{"compound": "CH₂N* → CH₂* + N* on Al₃Ti(110)", "method": "non-spin-polarized r2SCAN+rVV10//rev-vdW-DF2 in VASP", "remark": "the same calculation in rev-vdW-DF2 missed its lab check; these minima needn't be the lowest", "forward barrier from the local minimum just before the transition state [eV]": 1.158, "reverse barrier from the local minimum just after the transition state [eV]": 1.445}